1. tetragonal Ru2LaSiAs(100) (I4mm), 10.5 Å thick film: r2SCAN surface energy 1.82 J/m²